First-principles data

- VWCr (Cmcm): DFT (r2SCAN) elastic constant (C44) 89.2 GPa, elastic constant (C55) 152 GPa, elastic constant (C66) 92.2 GPa
- AgAsSe2 (R-3m, No. 166): DFT (r2SCAN) elastic constant (C11) 120 GPa, elastic constant (C12) 46.0 GPa, elastic constant (C13) 54.8 GPa, elastic constant (C33) 92.3 GPa, elastic constant (C44) 22.8 GPa, elastic constant (C14) 10.3 GPa
- La3AuO6 (P2/m, No. 10): DFT (r2SCAN) elastic constant (C46) -7.1 GPa
- TiNbO4 (P-1, No. 2): r2SCAN+U elastic constant (C24) 2.9 GPa, elastic constant (C25) 11.2 GPa, elastic constant (C26) -41.6 GPa, elastic constant (C34) 8.2 GPa, elastic constant (C35) 15.6 GPa, elastic constant (C36) 2.2 GPa
- Y3Sc2Ru2 (C2/m, No. 12): DFT (r2SCAN) elastic constant (C46) 2.4 GPa
- barium tetrafluoroborate (C2/m, No. 12): DFT (r2SCAN) elastic constant (C11) 101 GPa, elastic constant (C12) 23.8 GPa, elastic constant (C13) 29.0 GPa, elastic constant (C22) 89.1 GPa, elastic constant (C23) 27.6 GPa, elastic constant (C33) 59.2 GPa
- BaNi(SeO3)2 (C2/c, No. 15): r2SCAN+U elastic constant (C11) 69.6 GPa, elastic constant (C12) 32.7 GPa, elastic constant (C13) 39.3 GPa, elastic constant (C22) 80.1 GPa, elastic constant (C23) 46.7 GPa, elastic constant (C33) 102 GPa
- YZrTe4 (P2/m, No. 10): r2SCAN+rVV10 elastic constant (C11) 39.3 GPa, elastic constant (C12) 17.8 GPa, elastic constant (C13) 16.9 GPa, elastic constant (C22) 56.8 GPa, elastic constant (C23) 16.2 GPa, elastic constant (C33) 57.3 GPa
- AgMg2InS4 (Cm): DFT (r2SCAN) elastic constant (C44) 16.1 GPa, elastic constant (C55) 18.1 GPa, elastic constant (C66) 15.4 GPa, elastic constant (C15) 4.2 GPa, elastic constant (C25) -1.0 GPa, elastic constant (C35) 0.5 GPa
- HfNi4Zn (F-43m, No. 216): DFT (r2SCAN) elastic constant (C11) 281 GPa, elastic constant (C12) 151 GPa, elastic constant (C44) 94.9 GPa
- RbAu(SO4)2 (P-1, No. 2): DFT (r2SCAN) elastic constant (C11) 57.2 GPa, elastic constant (C12) 10.4 GPa, elastic constant (C13) 19.0 GPa, elastic constant (C22) 28.6 GPa, elastic constant (C23) 14.9 GPa, elastic constant (C33) 48.5 GPa
- Ba2CuZn (P63/mmc): r2SCAN+rVV10 elastic constant (C11) 29.7 GPa, elastic constant (C12) 22.2 GPa, elastic constant (C13) 6.7 GPa, elastic constant (C33) 14.9 GPa, elastic constant (C44) 3.9 GPa
- GaAlP2S8 (P222, No. 16): r2SCAN+rVV10 elastic constant (C44) 5.6 GPa, elastic constant (C55) 6.2 GPa, elastic constant (C66) 0.0 GPa
- CuZnMo2O8 (P1, No. 1): DFT (r2SCAN) elastic constant (C44) 31.0 GPa, elastic constant (C55) 24.8 GPa, elastic constant (C66) 27.8 GPa, elastic constant (C14) 8.2 GPa, elastic constant (C15) 3.0 GPa, elastic constant (C16) 9.4 GPa
- CuC2N8·H2O (C2/c): DFT (r2SCAN) elastic constant (C44) 19.8 GPa, elastic constant (C55) 38.4 GPa, elastic constant (C66) 30.2 GPa, elastic constant (C15) -56.0 GPa, elastic constant (C25) -24.6 GPa, elastic constant (C35) -22.2 GPa
- AgAlTeS (Cc, No. 9): r2SCAN+rVV10 elastic constant (C46) -2.3 GPa
- Ba3Pt2Sn4 (C2/m, No. 12): DFT (r2SCAN) elastic constant (C44) 21.0 GPa, elastic constant (C55) 18.1 GPa, elastic constant (C66) 25.4 GPa, elastic constant (C15) 3.9 GPa, elastic constant (C25) -12.7 GPa, elastic constant (C35) -2.8 GPa
- BeAs2 (P21/c, No. 14): DFT (r2SCAN) elastic constant (C46) 3.3 GPa
- BaPdZn2Ga (Imm2, No. 44): DFT (r2SCAN) elastic constant (C11) 91.9 GPa, elastic constant (C12) 33.5 GPa, elastic constant (C13) 44.0 GPa, elastic constant (C22) 98.4 GPa, elastic constant (C23) 40.6 GPa, elastic constant (C33) 53.9 GPa
- Ca6PN2 (C2/m, No. 12): DFT (r2SCAN) elastic constant (C11) 85.9 GPa, elastic constant (C12) 28.6 GPa, elastic constant (C13) 29.9 GPa, elastic constant (C22) 95.4 GPa, elastic constant (C23) 26.1 GPa, elastic constant (C33) 73.1 GPa
- WCrSi4 (P4/mmm, No. 123): DFT (r2SCAN) elastic constant (C11) 417 GPa, elastic constant (C12) 117 GPa, elastic constant (C13) 96.6 GPa, elastic constant (C33) 557 GPa, elastic constant (C44) 220 GPa, elastic constant (C66) 205 GPa
- Rb2SiOSe2 (C2/m, No. 12): r2SCAN+rVV10 (remark: elastically unstable) elastic constant (C11) 25.9 GPa, elastic constant (C12) 2.9 GPa, elastic constant (C13) 13.6 GPa, elastic constant (C22) 47.7 GPa, elastic constant (C23) -3.4 GPa, elastic constant (C33) 33.6 GPa
- YCoB (P4/nmm, No. 129): r2SCAN+rVV10 elastic constant (C11) 255 GPa, elastic constant (C12) 56.5 GPa, elastic constant (C13) 44.8 GPa, elastic constant (C33) 127 GPa, elastic constant (C44) 50.9 GPa, elastic constant (C66) 113 GPa
- Ba7Pd4Au (Cm, No. 8): DFT (r2SCAN) elastic constant (C46) 0.4 GPa